(131)-oriented ThNb2N4 surface (space group Cmcm, orthorhombic) by DFT-r2SCAN → surface energy 1.4 J/m²